* Au4Ba3Ge4 (Immm, no. 71): DFT (r2SCAN) E_f -0.64 eV/atom
* Ir2RhSc4 (R-3m, no. 166): DFT (r2SCAN) E_f -1.00 eV/atom
* La5Sc4Ga4 (I4/m): DFT (r2SCAN) E_f -0.45 eV/atom
* AuTa8 (I4/mmm, no. 139): DFT (r2SCAN) E_f -0.06 eV/atom
* Al6Cu5 (Immm, no. 71): DFT (r2SCAN) E_f -0.18 eV/atom
* HoDyGeCl2 (P3m1, no. 156): r2SCAN+rVV10 E_f -1.95 eV/atom
* Ir9RuMn2 (P4/mmm, no. 123): DFT (r2SCAN) E_f -0.18 eV/atom
* Zr3Y2Ge4 (P2_1/c, no. 14): DFT (r2SCAN) E_f -0.98 eV/atom
* Mn12Y11C18 (I-43m, no. 217): DFT (r2SCAN) E_f -0.37 eV/atom
* ordered Hf0.5Zr0.5CuSi2 (P4mm, no. 99): DFT (r2SCAN) E_f -0.51 eV/atom
* ZnSr3 (Pnma, no. 62): DFT (r2SCAN) E_f -0.09 eV/atom
* Zn2Au2MgBa (P-3m1, no. 164): DFT (r2SCAN) E_f -0.55 eV/atom